Calculated properties

Calculations on the (10-10) ZnAg₂La surface [R-3m, No. 166] (7.9 Å thick layer) with HSEsol+SOC yield a work function φ of 3.28 eV.

With mBEEF, we obtain for the (10-10) NbAlC₂ surface [R-3m, No. 166] (9.0 Å thick layer) a work function φ of 4.54 eV.

With DFT-PBEsol, we obtain for the (001) TiZrN surface [C2/m, No. 12] (19.7 Å thick layer) a work function φ of 3.67 eV.

Calculations on the (001) Bi₄SnSc₅ surface [I4/m, No. 87] (8.9 Å thick layer) with DFT-r2SCAN yield a work function φ of 4.51 eV.